{"formula": "rhombohedral FeCrF6", "sg": "No. 148", "xc": "r2SCAN+U", "average partial charge on iron by Bader partitioning [e]": 2.18, "average partial charge on chromium by Bader partitioning [e]": 2.11, "average partial charge on fluorine by Bader partitioning [e]": -0.72}
{"formula": "ScNiPtSn", "sg": "F-43m", "xc": "r²SCAN", "average partial charge on scandium by Bader partitioning [e]": 1.60, "average partial charge on nickel by Bader partitioning [e]": -0.43, "average partial charge on platinum by Bader partitioning [e]": -1.51, "average partial charge on tin by Bader partitioning [e]": 0.34}
{"formula": "orthorhombic HfRuAl", "sg": "No. 63", "xc": "r²SCAN", "average partial charge on hafnium by Bader partitioning [e]": 1.54, "average partial charge on ruthenium by Bader partitioning [e]": -2.94, "average partial charge on aluminum by Bader partitioning [e]": 1.40}
{"formula": "hexagonal SmCrGe3", "sg": "No. 194", "xc": "r²SCAN", "average partial charge on samarium by Bader partitioning [e]": 1.58, "average partial charge on chromium by Bader partitioning [e]": 0.67, "average partial charge on germanium by Bader partitioning [e]": -0.75}
{"formula": "trigonal NaAlVCl6", "sg": "No. 163", "xc": "r2SCAN+U", "average partial charge on sodium by Bader partitioning [e]": 0.90, "average partial charge on aluminum by Bader partitioning [e]": 2.47, "average partial charge on vanadium by Bader partitioning [e]": 1.45, "average partial charge on chlorine by Bader partitioning [e]": -0.80}
{"formula": "orthorhombic Ta3WS8", "sg": "No. 44", "xc": "r2SCAN+rVV10", "average partial charge on tantalum by Bader partitioning [e]": 1.86, "average partial charge on tungsten by Bader partitioning [e]": 1.46, "average partial charge on sulfur by Bader partitioning [e]": -0.88}
{"formula": "monoclinic Hf3Fe5P4", "sg": "No. 6", "xc": "r²SCAN", "average partial charge on hafnium by Bader partitioning [e]": 1.61, "average partial charge on iron by Bader partitioning [e]": 0.14, "average partial charge on phosphorus by Bader partitioning [e]": -1.38}
{"formula": "tetragonal Mg2Au2Sb", "sg": "No. 127", "xc": "r²SCAN", "average partial charge on magnesium by Bader partitioning [e]": 1.62, "average partial charge on gold by Bader partitioning [e]": -1.50, "average partial charge on antimony by Bader partitioning [e]": -0.25}